formula & space group & case & functional & result \\
\hline
Ba3Sr3BiSb2Cl3 & Cm, No. 8 & - & HSE06 & calculated band gap 1.62 eV \\
Au4AgCu2Sn5 & P3m1, No. 156 & - & rev-vdW-DF2 & density of states within about 0.4 eV of the Fermi level 0.385 states/eV per atom \\
(1 0 1)-oriented CaPd2Au4 surface & I4/mmm, No. 139 & 8.4-Å-thick slab & PBEsol & work function 5.03 eV \\
(1 0 0)-oriented ScZrS surface & P4/nmm, No. 129 & 3.6-Å-thick slab & r2SCAN+SOC & work function 3.22 eV \\
CuInGa3 & P21/m & - & PBEsol & formation energy -0.03 eV/atom \\
MgPt2Pd8 & P-1, No. 2 & v_Pd× center (site 4 of 4), cell size N_atoms = 33 & HSE06 & density of states within about 0.4 eV of the Fermi level 0.899 states/eV per atom \\
Ti5Ga11 & P4mm, No. 99 & Cd_Ga center (site 7 of 7), Cd doping level: 4.55% & r2SCAN & lattice constant a 3.883 Å; lattice constant c 16.54 Å; mean distance from the doped site to its 12 nearest neighbours 2.876 Å; change in volume per atom 1.239 % \\
(1 1 0)-oriented TiNi2Ga surface & P4/mmm, No. 123 & 8.5-Å-thick slab & LDA & calculated band gap 0.00 eV \\